Computed values

| compound | system | functional | remark | result |
|---|---|---|---|---|
| thermal ALD of ZrSi2 on Si-terminated ZrSi2(021) (axes c < a < b) from Zr(N(CH3)2)4, then SiCl4, then H2 | doses: 10 Pa for 2 s then 100 Pa for 10 s then 100 Pa for 10 s, with 5 s purges | a mean-field microkinetic model on RPBE//rev-vdW-DF2 (worse than guessing on published processes) | this model missed its lab check; growth from the precursor alone may be false; the model has no sink for the precursor's carbon, so any that stays limits growth; no growth of ZrSi2; that may be false, as this functional puts deposition too far uphill | net Si growth per cycle (400 °C) 0.00 atoms/nm²; net Zr growth per cycle (400 °C) 0.00 atoms/nm² |
| thermal ALD of TiSi2 on Si-terminated C49-TiSi2(021) (axes a < c < b) from Ti(N(CH3)2)3Cp, then SiH3Cl | doses: 10 Pa for 2 s then 100 Pa for 10 s, with 5 s purges | a mean-field microkinetic model on r²SCAN+rVV10//rev-vdW-DF2 (worse than guessing on published processes) | this model missed its lab check; the model has no sink for the precursor's carbon, so any that stays limits growth; saturation is unsure, as dense layers rebuild the surface; no growth of TiSi2, with solid Si3N4 favoured; that may be false, as this functional puts deposition too far uphill | net Si growth per cycle (100 °C) 0.00 atoms/nm²; net Ti growth per cycle (100 °C) 0.00 atoms/nm² |
| thermal ALD of Ti5Si3 on Si/Ti-terminated Ti5Si3(0001) from Ti(CH3)2Cp2, then SiHCl3, then H2 | doses: 10 Pa for 2 s then 100 Pa for 10 s then 100 Pa for 10 s, with 5 s purges | a mean-field microkinetic model on rev-vdW-DF2 (worse than guessing on published processes) | this model missed its lab check; the model has no sink for the precursor's carbon, so any that stays limits growth; some by-products' volatility is assumed; saturation is unsure, as dense layers rebuild the surface; etching; that may be false, as this functional puts deposition too far uphill; the amount may depend on the film's assumed reach | net Si growth per cycle (300 °C) -2.3 atoms/nm²; net Ti growth per cycle (300 °C) -3.8 atoms/nm² |